| Compound | Space group | System | Method | Result |
|---|---|---|---|---|
| RuRh2 | I4/mmm | neutral Rh vacancy, cell size N_atoms = 27 | r2SCAN | N(E) within ~0.4 eV of E_F 1.096 states/eV per atom |
| NaMoO2 | P-1 | Ta at the Mo position (site 2 of 2), 1 in every 8 substituted | PBEsol | N(E) within ~0.4 eV of E_F 0.158 states/eV per atom |
| Nb4AuZnC2 | P-6m2 | neutral C interstitial, 32-atom cell | MS-B86bl | N(E) within ~0.4 eV of E_F 0.419 states/eV per atom |
| SrCa2Ga2 | P4/mbm | La at the Sr position, 1 in every 6 substituted | r2SCAN+SOC | N(E) within ~0.4 eV of E_F 0.730 states/eV per atom |
| Hf2Zr5TaN8 | P1 | - | r2SCAN | N(E) within ~0.4 eV of E_F 0.265 states/eV per atom |
| La2AlSi | Pmc21 | - | GAM | N(E) within ~0.4 eV of E_F 1.059 states/eV per atom |
| In4N2PAs | P1 | - | r2SCAN | N(E) within ~0.4 eV of E_F 0.118 states/eV per atom |
| TaW2MoGe8 | Pm | neutral Ge vacancy (site 5 of 8), cell size N_atoms = 24 | PBEsol | N(E) within ~0.4 eV of E_F 0.363 states/eV per atom |
| YCu3O4 | Pm-3n | neutral O interstitial, cell size N_atoms = 32 | HSE06 | N(E) within ~0.4 eV of E_F 0.265 states/eV per atom |
| TiPt4Se8Te2 | P3m1 | neutral Pt vacancy (site 1 of 4), cell size N_atoms = 45 | r2SCAN+D3(BJ) | N(E) within ~0.4 eV of E_F 0.413 states/eV per atom; spin polarization near the Fermi level 3.55 %; net spin magnetic moment per cell 0.136 Bohr magnetons; maximum spin magnetic moment on a single atom 0.053 Bohr magnetons |
| RuRhTe4 | P21/c | neutral Rh-on-Ru antisite, cell size N_atoms = 24 | HSE06 | N(E) within ~0.4 eV of E_F 0.488 states/eV per atom |
| V2Ir9Zn | P4/mmm | Cr at the vanadium position, 1 in every 8 substituted | PBEsol | N(E) within ~0.4 eV of E_F 0.782 states/eV per atom |
| Ti5Re2Mo | Pmm2 | - | HSE06 | N(E) within ~0.4 eV of E_F 0.811 states/eV per atom; mixing enthalpy with respect to Pmm2 Ti5Mo3 and Pmm2 Ti5Re3 -22.28 meV atom⁻¹ |
| LaRhP | I41md | C substituting for P, 1 in 10 | HSE06 | N(E) within ~0.4 eV of E_F 0.405 states/eV per atom |
| Ti3TaN | Pm-3m | neutral N vacancy, cell size N_atoms = 40 | r2SCAN | N(E) within ~0.4 eV of E_F 0.672 states/eV per atom |
| Zr2Pd2Ag2InAl | P-4m2 | Sn at the In position, 1 in every 4 substituted | HSE06 | N(E) within ~0.4 eV of E_F 0.286 states/eV per atom |